DFT results

LaOI (P4/nmm)
functional: PBEsol's bands and phonons, by Fröhlich's formula
Fröhlich coupling α of the more strongly coupled carrier: 3.0

NaGeB3 (R-3m)
functional: PBEsol's bands and phonons, by Fröhlich's formula
Fröhlich coupling α of the more strongly coupled carrier: 0.80